With ωB97M-V//ωB97X-D3(BJ), we obtain for gaseous NiCp (name: (cyclopentadienyl)nickel) (remark: a ground state's spin is unsure) an anion energy change on optimisation from the neutral molecule's geometry of -0.05 eV. With DFT-r2SCAN, we obtain for an O atom (neighbours Ga at 1.83 Å (which has 4 O), Ga at 1.90 Å (5 O), Ga at 1.98 Å (6 O); 2.98 Å from the defect) at an O vacancy holding two H (charge +1; as H2; the missing O was bonded to 3 Ga; nearest metals Ga at 2.2 Å, Ga at 2.2 Å, Ga at 2.5 Å, In at 3.5 Å and Ga at 3.7 Å) in amorphous In-Ga oxide (In:Ga = 1:5) (remark: a learned potential made the glass; it may ionize in a larger cell; this form is never the stable one in HSE06) a Ns↑ − Ns↓ in the atom's PAW sphere of 0.006 electrons and a p-orbital spin population in the atom's PAW sphere of 0.028 electrons.